First-principles data

Formula & Case & Method & Remark & Harmonic Gibbs free energy of adsorption at 10 Pa and 200 °C [eV] & Harmonic Gibbs free energy of adsorption at 10 Pa and 300 °C [eV] & Harmonic Gibbs free energy of adsorption at 10 Pa and 400 °C [eV] \\
\hline
Al(Me-amd)I2 adsorbed on Al/Cu-terminated η2-CuAl(001) (axes b < c < a) & Me-amd: N,N'-dimethylacetamidinate & r²SCAN+rVV10//rev-vdW-DF2 & the same calculation in rev-vdW-DF2 missed its lab check on binding energies & -1.02 & -0.65 & -0.30 \\